| compound | case | functional | remark | mean internuclear distance r of the bonds taking part in the stretch [angstrom] | Cartesian IFC between the bonded atoms in the bond direction [eV/Å²] |
|---|---|---|---|---|---|
| bare beta-Si3N4 (0001) | band of the symmetric Si-N stretch of N bonded to Hf and two Si (mixed with the skeletal bend at Si bonded to Cl, Hf and three N; one mode per cell) at the reacting site after the step HfCl4 → HfCl3* + Cl*, supercell cross-section 1.5 nm² | r2SCAN+rVV10 | the product may have lower forms | 1.726 | 16.5 |